Calculated properties

1. Cl6Cs2InLi [R-3m, No. 166]: HSE06 theoretical minimum direct band gap 4.83 eV, theoretical band gap including spin-orbit coupling 4.83 eV